- bare Ru(0001), C atom (bonded to H, 2 C and Ru; one of 3 alike) of intact adsorbed (2,4-dimethylpentadienyl)(ethylcyclopentadienyl)ruthenium, coverage 0.99 per nm²: r2SCAN on r2SCAN+rVV10 geometries (remark: partly dissociated, with a bond stretched by over 18%) ground-state q_Bader(C) -0.07 e, C Bader charge (core-hole state, incl. hole charge) -1.20 e, core-hole-induced increase in the adsorbate's Bader electron count (overestimates CT) 0.87, range (max − min) of C 1s shifts over like atoms in the initial-state approximation 0.11 eV